- Ge(100)-(2×1), with one H on each dimer atom, after replacing 3.1 H per nm² by F, reaction H(surface) + 1/2 F2(g) → F(surface) + 1/2 H2(g), 1.28 nm² cell: rev-vdW-DF2//r²SCAN+rVV10 (remark: r2SCAN+rVV10 missed its lab check on metals) mean reaction energy (from zero up to this coverage) -3.08 eV
- S adsorbed on clean Si(100)-p(2×2) with tilted dimers, 3.4 atoms/nm², reaction H2S(g) → S(surface) + H2(g), 1.18 nm² supercell: rev-vdW-DF2//r²SCAN+rVV10 (remark: r2SCAN+rVV10 missed its lab check on metals; a rebuilt layer, which a real surface needn't reach) mean reaction energy (from zero up to this coverage) -1.58 eV